| compound | symmetry | theory | remark | energy of mixing ΔE_mix (reference states: Sc2GeSe and Al2GeSe, both in space group P4/mmm) [meV/atom] |
|---|---|---|---|---|
| AlScGeSe | I-4m2, tetragonal | HSE06 hybrid DFT | doubtful: it includes the strain energy of another functional's geometry | 91.84 |